Calculated properties

Compound & Symmetry & Case & Method & Volume [Å³/atom] \\
\hline
Au4AgIn & Cmmm & - & SG4 & 17.6 \\
Li$_6$PO$_5$I & F-43m, cubic & under biaxial strain of +3% in the (001) plane & DFT-HSE06 & 11.9 \\
CaBi$_2$ZrO$_6$ & P-6m2, hexagonal & - & DFT-HSE06 & 15.7 \\
Mn4Co8SnPb3 & Pm-3m & - & MACE-MPA-0 (machine-learned potential) & 14.2 \\